r2SCAN shifted to the HSE06 gap gives RbTa(PO4)2 in No. 12 a long-wavelength refractive index of 1.67, an ε∞ of 2.78, a n at 589 nm of 1.69, a static electronic birefringence of 0.023, a Δn at 589 nm of 0.026 and a Vd of 37. r2SCAN meta-GGA predicts that TaPdCu in P-6m2 has an electronic density of states at the Fermi level N(EF) of 0.69 per eV per atom. r2SCAN meta-GGA gives Ca3Mg7Ag4 in No. 12 a C11 of 63.7 GPa, a C12 of 38.8 GPa, a C13 of 22.6 GPa, a C22 of 52.4 GPa, a C23 of 44.5 GPa and a C33 of 59.9 GPa. r2SCAN meta-GGA predicts that Sn-119 Moessbauer spectrometry of Cu2AgSn in No. 225 has a δ(Sn) relative to CaSnO3 or SnO2 of 1.75 mm/s and a quadrupolar splitting for Sn of 0.00 mm/s. r2SCAN meta-GGA predicts that Li4Ca3Ge2N6 in No. 12 has a b-axis hole mass mh,b of 0.72 m_e, a hole mass mh at 2 degrees from [10−1] of 1.0 m_e and a hole mass mh at 4 degrees from [101] of 2.9 m_e. r2SCAN meta-GGA gives KNpO3 in No. 62 a magnetic moment on the neptunium atom of 1.74 μ_B. r2SCAN meta-GGA predicts that TaVB4 in No. 191 (remark: metallic, and in good metals electrons carry most of the heat) has an electronic thermal conductivity LσT at room temperature (Wiedemann–Franz) of 67 W/(m·K), a Pugh's ductility index (B/G) of 1.22, a compressional wave velocity of 8.03 km s⁻¹, a vt of 5.02 km s⁻¹, an average speed of sound of 5.53 km s⁻¹, a characteristic Debye temperature Θ of 808 K and a minimum lattice thermal conductivity of 2.4 W/(m·K). r2SCAN+U gives FeSn(BO3)2 in No. 2 a C11 of 347 GPa, a C12 of 125 GPa, a C13 of 99.0 GPa, a C22 of 332 GPa, a C23 of 101 GPa and a C33 of 197 GPa. r2SCAN meta-GGA predicts that Cs2YHg3F12 in No. 166 has a reflectance at 450 nm of 4 %, a reflectance at 550 nm of 5 %, a reflectance at 633 nm of 3 % and a reflectance at 650 nm of 3 %. r2SCAN+rVV10 predicts that Rb2Yb2SbP in No. 99 has a rubidium 4p occupation number per atom of 6.0, a mean energy of the filled rubidium 4p states measured from the valence band edge of -13.34 eV, an ytterbium 5d occupation number per atom of 1.6, an ytterbium 4f occupation number per atom of 13.9, a mean energy of the filled ytterbium 4f states measured from the valence band edge of -0.08 eV and an antimony 5s occupation number per atom of 1.5. r2SCAN+U predicts that Ga2Cr4O9 in P-3c1 has a net spin moment of 0.00 Bohr magnetons per atom. r2SCAN meta-GGA predicts that V11Rh in No. 71 has a spectral position of the reflectivity minimum of 430 nm and a reflectance at the dip minimum of 53 %. r2SCAN meta-GGA gives Co2Rh9Ir in No. 123 an average Bader charge of Co of 0.49 e, an average Bader charge of Rh of -0.09 e and an average Bader charge of Ir of -0.14 e. r2SCAN meta-GGA gives La3InGa3 in C2/m a volume of 27.0 Å3/atom. r2SCAN meta-GGA gives Na2LiInF6 in P21/c an effective mass mn* for electrons 21° away from [101] of 0.67 m_e and a me* perpendicular to that axis of 0.68 m_e. r2SCAN+rVV10 predicts that AgAlGeSe4 in No. 82 has a Pugh's ductility index (B/G) of 2.07, a compressional wave velocity of 3.61 km s⁻¹, a vt of 1.95 km s⁻¹, an average speed of sound of 2.18 km s⁻¹, a characteristic Debye temperature Θ of 223 K and a minimum lattice thermal conductivity of 0.49 W/(m·K). r2SCAN+rVV10 gives Na3ErSb2Te6 in C2/m a splitting of the top two valence bands of 0.44 eV. r2SCAN meta-GGA gives Sc2RhCuIn4 in No. 38 an E_f of -0.49 eV/atom. r2SCAN+rVV10 predicts that KPbTbCl6 in No. 163 has a volume of 31.8 Å3/atom. r2SCAN+rVV10 gives C4H8N10O4 in P21/c a H–N nearest-neighbor distance of 1.01 angstrom, a C–O nearest-neighbor distance of 1.23 angstrom, a nearest-neighbour N–N distance of 1.27 angstrom and a C–N nearest-neighbor distance of 1.32 angstrom. r2SCAN+rVV10 gives C13H8BrClFNO in No. 2 a hole mass mh at 13 degrees from [1−11] of 2.7 m_e, a hole effective mass along [1−1−1] of 11 m_e and a hole mass mh at 21 degrees from [11−1] of 21 m_e. r2SCAN meta-GGA predicts that Ti7Se12 in P-1 has an E_f of -1.33 eV/atom. r2SCAN meta-GGA predicts that Hf3ZrC2Sb2 in No. 156 has an absorption cross section per unit volume of a small sphere in water from 400 to 700 nm of 17 μm²/μm³ and an absorption cross section per unit volume of a small sphere in water from 700 to 1350 nm of 5.6 μm²/μm³. r2SCAN meta-GGA gives ZrCu4Ag in No. 216 an absorption cross section per unit volume of a small sphere in water from 400 to 700 nm of 16 μm²/μm³ and an absorption cross section per unit volume of a small sphere in water from 700 to 1350 nm of 4.3 μm²/μm³.